First-principles data

transition-state theory on r2SCAN+rVV10 with rev-vdW-DF2's prefactor gives a single Pd adatom on θ-TaN(0001), with a full layer of NH in the places of the next N (remark: this method missed its lab check on barriers; the program warned about an electronic state; the slab's magnetism may be an artefact; an idealized termination) a rate per path of hopping in the easiest direction (25 °C) of 2.3e+09 s⁻¹, a rate per path of hopping in the easiest direction (100 °C) of 8.3e+09 s⁻¹ and a rate per path of hopping in the easiest direction (250 °C) of 3.5e+10 s⁻¹.
transition-state theory on r2SCAN+rVV10 gives an adsorbed Ta monomer on compressively strained Cu(100) (3%, biaxial) (remark: not checked against measurements; functionals disagree on its spin) a rate per path of hopping in the easiest direction (25 °C) of 10 s⁻¹, a rate per path of hopping in the easiest direction (100 °C) of 2000 s⁻¹, a rate per path of hopping in the easiest direction (250 °C) of 840000 s⁻¹ and a rate per path of hopping in the easiest direction (400 °C) of 2.4e+07 s⁻¹.
transition-state theory on PBEsol predicts that one Ta adatom on strained Rh(111) (εxx = εyy = +3%) (remark: not checked against measurements) has a rate per path of hopping in the easiest direction (25 °C) of 280000 s⁻¹, a rate per path of hopping in the easiest direction (100 °C) of 6.9e+06 s⁻¹, a rate per path of hopping in the easiest direction (250 °C) of 2.6e+08 s⁻¹ and a rate per path of hopping in the easiest direction (400 °C) of 2e+09 s⁻¹.
transition-state theory on r2SCAN+rVV10 gives an isolated Ir adatom on monolayer WSe2 under 3% biaxial tensile strain (remark: this method missed its lab check on barriers) a rate per path of hopping in the easiest direction (25 °C) of 3.5e-09 s⁻¹, a rate per path of hopping in the easiest direction (100 °C) of 7.6e-05 s⁻¹, a rate per path of hopping in the easiest direction (250 °C) of 6.6 s⁻¹ and a rate per path of hopping in the easiest direction (400 °C) of 3600 s⁻¹.
transition-state theory on PBEsol with r2SCAN+rVV10's prefactor predicts that a silver adatom on gold (100) (remark: the same calculation in r2SCAN+rVV10 missed its lab check on barriers) has a rate per path of hopping in the easiest direction (25 °C) of 52 s⁻¹, a rate per path of hopping in the easiest direction (100 °C) of 7400 s⁻¹, a rate per path of hopping in the easiest direction (250 °C) of 2.1e+06 s⁻¹ and a rate per path of hopping in the easiest direction (400 °C) of 4.8e+07 s⁻¹.
transition-state theory on r2SCAN+rVV10 predicts that a single Zr adatom on clean TiC(100) (remark: this method missed its lab check on barriers) has a rate per path of hopping in the easiest direction (25 °C) of 14000 s⁻¹, a rate per path of hopping in the easiest direction (100 °C) of 810000 s⁻¹, a rate per path of hopping in the easiest direction (250 °C) of 8.3e+07 s⁻¹ and a rate per path of hopping in the easiest direction (400 °C) of 1.1e+09 s⁻¹.
transition-state theory on RPBE with r2SCAN+rVV10's prefactor predicts that one Au adatom on strained Mo(110) (εxx = εyy = +3%) (remark: not checked against measurements) has a rate per path of hopping in the easiest direction (25 °C) of 1.5e+09 s⁻¹, a rate per path of hopping in the easiest direction (100 °C) of 5.4e+09 s⁻¹ and a rate per path of hopping in the easiest direction (250 °C) of 2.3e+10 s⁻¹.